Simulation summary

| crystal | space group | case | method | remark | E_strained − E_unstrained [meV/atom] | average of the two in-plane principal stresses (tension taken as positive) [GPa] |
|---|---|---|---|---|---|---|
| Ni2CoSi6 | I4/mmm | -0.5% biaxial strain parallel to (110) | GFN1-xTB (tight binding) | doubtful: it relaxed to a cell whose proportions differ from the given one's by over 8% | 0.153 | -0.427 |